At the HSE06@PBE level, a (110)-oriented alpha-CsCl surface (Pm$\bar{3}$m, cubic) (5.7 Å film) shows a calculated VBM–CBM gap of 5.60 eV. As measured, bulk CsCl (CsCl type, Pm-3m) has a band gap of 8.3 eV (mostly low-temperature values).

At the r²SCAN level, the (100) surface of PtNiGe (Pmmn) (7.0 Å film) (remark: doubtful: it includes the strain energy of another functional's geometry) shows an E$_{surf}$ of 1.26 J m-2.